Simulation summary

LiZnI5 in P1
functional: DD-RSH-CAM with spin-orbit coupling
calculated energy by which the lowest direct gap exceeds the band gap with the DD-RSH-CAM functional: 0.13 eV

orthorhombic Ag5AsS4Cl2 in Amm2
functional: DD-RSH-CAM with spin-orbit coupling
calculated energy by which the lowest direct gap exceeds the band gap with the DD-RSH-CAM functional: 0.10 eV

orthorhombic BaNH in Pnma
functional: DD-RSH-CAM with spin-orbit coupling
calculated energy by which the lowest direct gap exceeds the band gap with the DD-RSH-CAM functional: 0.00 eV

orthorhombic CsH in Cmcm
functional: DD-RSH-CAM with spin-orbit coupling
calculated energy by which the lowest direct gap exceeds the band gap with the DD-RSH-CAM functional: 0.10 eV

monoclinic GeBrF in P2_1/c
functional: DD-RSH-CAM with spin-orbit coupling
calculated energy by which the lowest direct gap exceeds the band gap with the DD-RSH-CAM functional: 0.00 eV

Cs2Pb2ClF5 in Imm2
functional: DD-RSH-CAM with spin-orbit coupling
calculated energy by which the lowest direct gap exceeds the band gap with the DD-RSH-CAM functional: 0.03 eV

NaCaIBr2 in C2/m
functional: DD-RSH-CAM with spin-orbit coupling
calculated energy by which the lowest direct gap exceeds the band gap with the DD-RSH-CAM functional: 0.00 eV

rhombohedral KNaNb2O6 in R3
functional: DD-RSH-CAM with spin-orbit coupling
calculated energy by which the lowest direct gap exceeds the band gap with the DD-RSH-CAM functional: 0.00 eV

monoclinic Sr2HgS3 in C2/m
functional: DD-RSH-CAM with spin-orbit coupling
calculated energy by which the lowest direct gap exceeds the band gap with the DD-RSH-CAM functional: 0.47 eV

LiPbLaCl6 in P3
functional: DD-RSH-CAM with spin-orbit coupling
calculated energy by which the lowest direct gap exceeds the band gap with the DD-RSH-CAM functional: 0.44 eV

trigonal CaMg2N2 in P-3m1
functional: DD-RSH-CAM
calculated energy by which the lowest direct gap exceeds the band gap with the DD-RSH-CAM functional: 0.00 eV

orthorhombic In4As2Se3 in Imm2
functional: DD-RSH-CAM with spin-orbit coupling
calculated energy by which the lowest direct gap exceeds the band gap with the DD-RSH-CAM functional: 0.00 eV